When the (010) surface of TlSbSn2O6 [Amm2] (5.8 Å film) is calculated with DFT-PBEsol, the ionization potential (IP) is 5.7 eV.